Computed values

Task: estimate the HSE06 with r²SCAN's spin-orbit shift result for WS2 on Mo0.5W0.5Se2.
Answer: theoretical lower sheet's gap 1.76 eV and theoretical upper sheet's gap 2.04 eV

Task: estimate the HSE06 with r²SCAN's spin-orbit shift result for LaOCl on GaTe.
Answer: theoretical lower sheet's gap 2.11 eV and theoretical upper sheet's gap 5.90 eV

Q: What does HSE06 with r²SCAN's spin-orbit shift give for MoTe2 on PbI2?
A: The theoretical lower sheet's gap is 2.54 eV and the theoretical upper sheet's gap is 1.37 eV.

Task: estimate the HSE06 with r²SCAN's spin-orbit shift result for SbI3 on MoSi2N4.
Answer: theoretical lower sheet's gap 2.40 eV and theoretical upper sheet's gap 2.42 eV